DFT results

Task: estimate the r2SCAN+U and HSE06 result for BaSrMnO4 (I4mm).
Answer: maximum longitudinal piezoelectric modulus e 0.93 C/m2, max. longitudinal piezo coefficient d 5.8 pC/N, largest piezoelectric shear constant d 5.0 pC/N, hydrostatic d coefficient magnitude 4.0 pC/N, maximum longitudinal piezoelectric voltage coefficient g_33* 40.4 mV m/N and square of the maximum thickness-mode electromechanical coupling factor 3.4 %

Task: estimate the r2SCAN+rVV10 and r2SCAN result for Ag2CdSiSe3S (Cm).
Answer: maximum longitudinal piezoelectric modulus e 0.31 C/m2, max. longitudinal piezo coefficient d 9.4 pC/N, largest piezoelectric shear constant d 17.9 pC/N, hydrostatic d coefficient magnitude 0.7 pC/N, maximum longitudinal piezoelectric voltage coefficient g_33* 101 mV m/N and square of the maximum thickness-mode electromechanical coupling factor 1.4 %

Task: estimate the r2SCAN+rVV10 and HSE06 result for (O2)SnF5 (C2).
Answer: maximum longitudinal piezoelectric modulus e 0.26 C/m2, hydrostatic d coefficient magnitude 5.3 pC/N and largest effective e_31 of a substrate-clamped film 0.75 C/m2

Q: What does r2SCAN+rVV10 and r2SCAN give for MgAl2Te2Se2 (P1)?
A: The maximum longitudinal piezoelectric modulus e is 0.23 C/m2, the max. longitudinal piezo coefficient d is 4.1 pC/N, the largest piezoelectric shear constant d is 8.1 pC/N, the hydrostatic d coefficient magnitude is 0.7 pC/N, the maximum longitudinal piezoelectric voltage coefficient g_33* is 55.3 mV m/N and the square of the maximum thickness-mode electromechanical coupling factor is 0.9 %.

Q: What does DFT-r2SCAN give for RbBe2F5 (C2)?
A: The maximum longitudinal piezoelectric modulus e is 0.15 C/m2, the max. longitudinal piezo coefficient d is 2.7 pC/N, the largest piezoelectric shear constant d is 4.4 pC/N, the maximum longitudinal piezoelectric voltage coefficient g_33* is 68.9 mV m/N, the square of the maximum thickness-mode electromechanical coupling factor is 1.0 % and the maximum squared thickness-shear coupling factor is 1.0 %.

Task: estimate the r2SCAN+rVV10 and r2SCAN result for InPSeS3 (P1).
Answer: maximum longitudinal piezoelectric modulus e 0.24 C/m2, max. longitudinal piezo coefficient d 7.3 pC/N, largest piezoelectric shear constant d 19.6 pC/N, hydrostatic d coefficient magnitude 2.3 pC/N, maximum longitudinal piezoelectric voltage coefficient g_33* 84.7 mV m/N and square of the maximum thickness-mode electromechanical coupling factor 1.5 %

Task: estimate the r2SCAN+rVV10 and r2SCAN result for MgAl2Se4 (I-42m).
Answer: maximum longitudinal piezoelectric modulus e 0.20 C/m2, max. longitudinal piezo coefficient d 3.4 pC/N, largest piezoelectric shear constant d 6.9 pC/N, hydrostatic d coefficient magnitude 0.0 pC/N, maximum longitudinal piezoelectric voltage coefficient g_33* 51.0 mV m/N and square of the maximum thickness-mode electromechanical coupling factor 0.7 %

Task: estimate the DFT-r2SCAN result for Ag2BeSnS4 (I-42m).
Answer: maximum longitudinal piezoelectric modulus e 0.21 C/m2, max. longitudinal piezo coefficient d 3.6 pC/N, largest piezoelectric shear constant d 7.6 pC/N, hydrostatic d coefficient magnitude 0.0 pC/N, maximum longitudinal piezoelectric voltage coefficient g_33* 42.8 mV m/N and square of the maximum thickness-mode electromechanical coupling factor 0.5 %

Task: estimate the DFT-r2SCAN result for Zn2GaTaN4 (Pmn2_1).
Answer: maximum longitudinal piezoelectric modulus e 0.78 C/m2, max. longitudinal piezo coefficient d 4.4 pC/N, largest piezoelectric shear constant d 5.8 pC/N, hydrostatic d coefficient magnitude 0.5 pC/N, maximum longitudinal piezoelectric voltage coefficient g_33* 37.4 mV m/N and square of the maximum thickness-mode electromechanical coupling factor 1.9 %

Task: estimate the r2SCAN+rVV10 and r2SCAN result for ZrGeTe4 (Cmc2_1).
Answer: maximum longitudinal piezoelectric modulus e 0.33 C/m2, max. longitudinal piezo coefficient d 8.2 pC/N, largest piezoelectric shear constant d 12.8 pC/N, hydrostatic d coefficient magnitude 6.9 pC/N, maximum longitudinal piezoelectric voltage coefficient g_33* 67.2 mV m/N and square of the maximum thickness-mode electromechanical coupling factor 1.9 %

Task: estimate the r2SCAN+U and HSE06 result for BaTmFe4O7 (P2_1).
Answer: maximum longitudinal piezoelectric modulus e 0.85 C/m2, max. longitudinal piezo coefficient d 9.6 pC/N, largest piezoelectric shear constant d 18.4 pC/N, hydrostatic d coefficient magnitude 0.1 pC/N, maximum longitudinal piezoelectric voltage coefficient g_33* 64.2 mV m/N and square of the maximum thickness-mode electromechanical coupling factor 2.8 %

Q: What does r2SCAN+rVV10 and r2SCAN give for WMo3Te4Se4 (P3m1)?
A: The maximum longitudinal piezoelectric modulus e is 0.04 C/m2, the max. longitudinal piezo coefficient d is 0.3 pC/N, the largest piezoelectric shear constant d is 0.7 pC/N, the hydrostatic d coefficient magnitude is 0.2 pC/N, the maximum longitudinal piezoelectric voltage coefficient g_33* is 2.7 mV m/N and the square of the maximum thickness-mode electromechanical coupling factor is 0.0 %.

Task: estimate the r2SCAN+rVV10 and r2SCAN result for YAuTe2 (Cm).
Answer: maximum longitudinal piezoelectric modulus e 0.92 C/m2, hydrostatic d coefficient magnitude 20.2 pC/N and square of the maximum thickness-mode electromechanical coupling factor 9.8 %

Q: What does DFT-r2SCAN give for Cu2ZnSiTe3S (Cm)?
A: The maximum longitudinal piezoelectric modulus e is 0.15 C/m2, the max. longitudinal piezo coefficient d is 1.7 pC/N, the largest piezoelectric shear constant d is 2.6 pC/N, the hydrostatic d coefficient magnitude is 1.2 pC/N, the maximum longitudinal piezoelectric voltage coefficient g_33* is 15.7 mV m/N and the square of the maximum thickness-mode electromechanical coupling factor is 0.2 %.

Q: What does r2SCAN+U and HSE06 give for MnSc2VO6 (P1)?
A: The maximum longitudinal piezoelectric modulus e is 1.73 C/m2, the max. longitudinal piezo coefficient d is 8.3 pC/N, the largest piezoelectric shear constant d is 11.7 pC/N, the hydrostatic d coefficient magnitude is 7.1 pC/N, the maximum longitudinal piezoelectric voltage coefficient g_33* is 36.7 mV m/N and the square of the maximum thickness-mode electromechanical coupling factor is 5.8 %.

Q: What does DFT-r2SCAN give for hexagonal lithium zinc antimonide?
A: The maximum longitudinal piezoelectric modulus e is 0.42 C/m2, the max. longitudinal piezo coefficient d is 5.0 pC/N, the largest piezoelectric shear constant d is 6.8 pC/N, the hydrostatic d coefficient magnitude is 1.3 pC/N, the maximum longitudinal piezoelectric voltage coefficient g_33* is 18.6 mV m/N and the square of the maximum thickness-mode electromechanical coupling factor is 0.6 %.

Q: What does r2SCAN+rVV10 and r2SCAN give for Tl2CdSnTe4 (I-42m)?
A: The maximum longitudinal piezoelectric modulus e is 0.22 C/m2, the max. longitudinal piezo coefficient d is 7.1 pC/N, the largest piezoelectric shear constant d is 14.6 pC/N, the hydrostatic d coefficient magnitude is 0.0 pC/N, the maximum longitudinal piezoelectric voltage coefficient g_33* is 28.4 mV m/N and the square of the maximum thickness-mode electromechanical coupling factor is 0.4 %.

Q: What does r2SCAN+rVV10 and r2SCAN give for BiSbTe3 (R3m)?
A: The maximum longitudinal piezoelectric modulus e is 0.51 C/m2, the max. longitudinal piezo coefficient d is 7.4 pC/N, the largest piezoelectric shear constant d is 14.3 pC/N, the hydrostatic d coefficient magnitude is 3.9 pC/N, the maximum longitudinal piezoelectric voltage coefficient g_33* is 24.8 mV m/N and the square of the maximum thickness-mode electromechanical coupling factor is 0.3 %.

Task: estimate the r2SCAN+rVV10 and r2SCAN result for C5H8LiNO4 (P1).
Answer: maximum longitudinal piezoelectric modulus e 0.47 C/m2, max. longitudinal piezo coefficient d 8.3 pC/N, largest piezoelectric shear constant d 15.1 pC/N, hydrostatic d coefficient magnitude 3.1 pC/N, maximum longitudinal piezoelectric voltage coefficient g_33* 197 mV m/N and square of the maximum thickness-mode electromechanical coupling factor 6.7 %

Task: estimate the r2SCAN+rVV10 and r2SCAN result for SrGeSe2 (Pmc2_1).
Answer: maximum longitudinal piezoelectric modulus e 0.44 C/m2, max. longitudinal piezo coefficient d 6.2 pC/N, largest piezoelectric shear constant d 13.8 pC/N, hydrostatic d coefficient magnitude 4.7 pC/N, maximum longitudinal piezoelectric voltage coefficient g_33* 32.7 mV m/N and square of the maximum thickness-mode electromechanical coupling factor 0.9 %

Q: What does r2SCAN and HSE06 give for MnGa2SeS3 (P1)?
A: The maximum longitudinal piezoelectric modulus e is 0.17 C/m2, the max. longitudinal piezo coefficient d is 2.4 pC/N, the largest piezoelectric shear constant d is 6.5 pC/N, the hydrostatic d coefficient magnitude is 0.3 pC/N, the maximum longitudinal piezoelectric voltage coefficient g_33* is 33.3 mV m/N and the square of the maximum thickness-mode electromechanical coupling factor is 0.4 %.

Task: estimate the DFT-r2SCAN result for langasite-type BTGS.
Answer: maximum longitudinal piezoelectric modulus e 0.47 C/m2, max. longitudinal piezo coefficient d 5.4 pC/N, largest piezoelectric shear constant d 10.9 pC/N, hydrostatic d coefficient magnitude 0.0 pC/N, maximum longitudinal piezoelectric voltage coefficient g_33* 51.1 mV m/N and square of the maximum thickness-mode electromechanical coupling factor 1.4 %

Q: What does DFT-r2SCAN give for Ga3PSe3 (Pmn2_1)?
A: The maximum longitudinal piezoelectric modulus e is 0.24 C/m2, the max. longitudinal piezo coefficient d is 2.8 pC/N, the largest piezoelectric shear constant d is 6.2 pC/N, the hydrostatic d coefficient magnitude is 1.6 pC/N, the maximum longitudinal piezoelectric voltage coefficient g_33* is 27.5 mV m/N and the square of the maximum thickness-mode electromechanical coupling factor is 0.6 %.

Q: What does DFT-r2SCAN give for AsP2O7 (P1)?
A: The maximum longitudinal piezoelectric modulus e is 1.25 C/m2, the max. longitudinal piezo coefficient d is 10.6 pC/N, the largest piezoelectric shear constant d is 20.9 pC/N, the hydrostatic d coefficient magnitude is 9.6 pC/N, the maximum longitudinal piezoelectric voltage coefficient g_33* is 124 mV m/N and the square of the maximum thickness-mode electromechanical coupling factor is 11.2 %.